| Formula | Space group | System | Functional | Result |
|---|---|---|---|---|
| (001) Cu2MgSiTeSe3 surface | Cm | - | HSE06, as a correction to r²SCAN+rVV10 | ionisation energy by HSE06 5.24 eV; electron affinity by HSE06 3.42 eV |
| (100) ZrTiMoO7 surface | P2_1/c | - | r²SCAN+rVV10 | semilocal ionisation energy 8.81 eV; semilocal electron affinity 5.90 eV |
| YScAl | P6_3/mmc | - | r²SCAN | density 3.70 g/cm³; energy above competing phases 21 meV/atom; cohesive energy 4.25 eV/atom; states at Fermi level 0.98 per eV per atom |
| ZnIn2SnN4 | Pmn21 | - | HSE | calculated least direct gap 1.02 eV; calculated band gap with spin-orbit coupling 1.02 eV |
| YIr3B | Pc | - | r²SCAN | shear modulus 95 GPa; Young's modulus 251 GPa |
| (001) MgTiCu surface | P4/nmm | - | r²SCAN | surface energy 0.85 J/m2 |
| ScIrH6 | R-3m | - | r²SCAN | shear modulus 29 GPa; Young's modulus 78 GPa |
| (121) AgPd6PtS8 surface | P-4 | slab: large | r²SCAN | adsorption energy of H by r2SCAN -0.56 eV |